Calculated properties

monoclinic HfO2, Ni atom occupying a Hf lattice site, charge +1, spin 1/2, about C1 symmetry, nucleus: O with 3 Hf at 2.03 to 2.16 Å, 3.01 Å from the atom with the most spin
functional: DD-PBE0 on HSE06 geometries
remark: a lower, rearranged state exists; the ground state is unsure
isotropic hyperfine parameter a for ¹⁷O: -2.84 MHz
anisotropic ¹⁷O hyperfine coupling constant b (A∥ = a + 2b): -3.57 MHz
electric quadrupole interaction constant eQV_zz/h of O-17: -1.04 MHz
N↑ − N↓ in the atom's Voronoi cell: 0.019 electrons

amorphous InGaZnO4, Ga atom (bonded to 4 O; 2.73 Å from the defect) at interstitial H (charge +1; as a hydroxyl; nearest metals In at 2.5 Å, In at 2.7 Å, Ga at 2.7 Å, Ga at 2.9 Å and In at 3.1 Å)
functional: r²SCAN
remark: such values missed their lab check; a learned potential made the glass
C_Q (e²qQ/h) of ⁷¹Ga: 9.4 MHz
EFG asymmetry parameter η: 0.38

O2Si [P3_121], alpha-quartz form, pure shear stress on (11-20) along [0001], cell otherwise relaxed
functional: r²SCAN
remark: the indices depend on the axes' setting, which may be turned 180° about c from the usual one
shear stress (true) at 10.5% applied shear strain: 3.66 GPa

Ru(0001) with a quarter monolayer of atomic oxygen adsorbed at hcp hollows in a (2×2) arrangement, surface Ru atom (bonded to H and 9 Ru; 1.2 Å below the adsorbate-free surface's top heavy atom; one of 2 alike) beside intact adsorbed ZrCp(NMe2)3, at a coverage of 0.99/nm²
functional: RPBE ΔSCF on r2SCAN+rVV10 geometries
remark: its lab check passed, but had no case like this
Ru 3d5/2 binding energy (referenced to the Fermi level, calibrated to one measured line): 279.58 eV
E_B(Ru 3d5/2) − E_B(substrate Ru 3d5/2): -0.42 eV

Si, substitutional Au atom next to a H interstitial, total spin moment of 1 μB in the -1 charge state and 0 μB in the -2 charge state
functional: HSE
remark: such values missed their lab check
Franck–Condon shift d_FC in charge state -1, from the geometry of charge state -2: 0.14 eV
electron–phonon coupling strength (Huang–Rhys factor) in charge state -1, from the geometry of charge state -2: 9.3
effective mode energy in charge state -1, one-dimensional -1/-2 configuration coordinate: 15 meV
Franck–Condon shift d_FC in charge state -2, from the geometry of charge state -1: 0.14 eV
electron–phonon coupling strength (Huang–Rhys factor) in charge state -2, from the geometry of charge state -1: 9.2
effective mode energy in charge state -2, one-dimensional -1/-2 configuration coordinate: 16 meV

MeCHO adsorbed on Mo(110), with half a layer of O in threefold hollows (2×1), coverage 0.89 per nm², intact
functional: r2SCAN+rVV10
net QTAIM charge of the adsorbate: -0.71 e
change in work function on adsorption (ΔΦ): -0.27 eV